Simulation summary

Compound; Symmetry; Case; Theory; Result
zirconium indium boride Zr2InB; P6_3/mmc, No. 194; +4.5% shear strain between [11-20] and [1-100]; r2SCAN meta-GGA; "average distance from each atom to its closest neighbor 2.576 Å; shortest center-to-vertex distance in the B coordination polyhedron 2.360 Å; longest center-to-vertex distance in the B coordination polyhedron 2.401 Å"
barium scandium vanadium nitride Ba2ScVN4; P4mm, No. 99; -3.6% biaxial strain in the (100) plane, other dimensions held; DFT (PBE); "average distance from each atom to its closest neighbor 2.129 Å; shortest center-to-vertex distance in the Ba coordination polyhedron 2.757 Å; longest center-to-vertex distance in the Ba coordination polyhedron 3.362 Å"